Q: What does r²SCAN-D4/SMD//B3LYP-D4 with 12 explicit outer waters give for the aqueous half-reaction [Ni(NH3)3(H2O)3]³⁺ + e⁻ ⇌ [Ni(NH3)3(H2O)3]²⁺ (remark: the method's mean absolute error on like measurements is 0.30 V)?
A: The standard potential E° vs. SHE is 1.51 V.

Task: estimate the HSE result for W on In's site next to a vacancy of Zn in InGaZnO4 (P2/m) (Ga and Zn ordered in rows, charge 0, spin 1/2, on the In site with 6 O at a mean 2.19 Å, about C1 symmetry, nucleus: In with 6 O at 2.15 to 2.23 Å, 3.34 Å from the atom with the most spin) (remark: sensitive to the k-mesh).
Answer: indium-115 quadrupole coupling constant eQV_zz/h 210 MHz, electric field gradient asymmetry parameter 0.57, atomic spin population (Voronoi partitioning) 0.016 electrons, local s-channel spin population (PAW-sphere projection) 0.014 electrons, p contribution to the site's PAW-sphere spin magnetisation 0.004 electrons and d-projected spin magnetization within the atom's PAW sphere 0.001 electrons

Q: What does r²SCAN give for an In atom (bonded to 5 O; 3.47 Å from the defect) at an O vacancy holding two H (charge 0; as two H on metals; the missing O was bonded to 3 In; nearest metals In at 1.8 Å, In at 2.3 Å, In at 2.4 Å, In at 3.1 Å and In at 3.3 Å) in amorphous In-Zn mixed oxide with a molar In-to-Zn ratio of 5:1 (remark: such values missed their lab check, which had only other elements; a learned potential made the glass)?
A: The ¹¹⁵In quadrupolar coupling constant C_Q is -132 MHz and the quadrupolar asymmetry parameter η<sub>Q</sub> is 0.63.

Task: estimate the HSE06 on r²SCAN geometries result for an H atom (of a hydroxyl; nearest O at 0.970 and 2.21 Å; its O has Ga at 1.96 Å (which has 6 O), Zn at 2.07 Å (4 O)) at interstitial H (charge -1; as a hydroxyl; nearest metals Ga at 2.4 Å, Ga at 2.6 Å, Zn at 2.6 Å, Zn at 2.8 Å and Zn at 3.0 Å) in amorphous Ga-Zn oxide (Ga:Zn = 1:2) (remark: such values missed their lab check, which had only other elements; a learned potential made the glass; metals trap two of the electrons, and in HSE06 such forms are almost never as stable as charge +1).
Answer: ²H quadrupolar coupling constant (C_Q) 0.287 MHz and quadrupolar asymmetry parameter η<sub>Q</sub> 0.03